First-principles data

When zinc silicon nitride (I-42d) (+2% biaxial strain in the (110) plane) is calculated with r2SCAN meta-GGA, the volume is 11 Å³ per atom.